Calculated properties

At the HSE06+D4 level, a (110)-oriented SrCaSbI surface in P4/mmm, #123 (9.9 Å film) shows a calculated E_gap of 1.0 eV.
According to DFT (LDA), a (10-11)-oriented GST124 surface in R-3m, #166 (3.7 Å film) has a calculated E_gap of 0.0 eV.
At the DFT (r2SCAN) level, In2AlAs3 in Cm, #8 shows a calculated E_gap of 0.9 eV.
Experimentally, HfS2 (P-3m1) has a band gap of 1.9 eV. At the DFT (LDA) level, 1T-HfS2 in P-3m1 shows a calculated E_gap of 0.8 eV.
According to PBEsol+D3, InGaAlSb3 in Imm2 has a calculated E_gap of 0.3 eV.
According to PBE+D4, HgCd2S2Se in P3m1, #156 has a calculated E_gap of 0.2 eV.
When bulk La (fcc, Fm-3m) is measured, the band gap is 0 eV (a metal, no gap). At the revPBE+D3(BJ) level, the (10-10) surface of hcp La in P63/mmc (15.9 Å film) shows a calculated E_gap of 0.0 eV.
At the DFT-PBEsol level, a (010)-oriented Zn3STe2 surface in Cm, #8 (6.3 Å film) shows a calculated E_gap of 1.6 eV.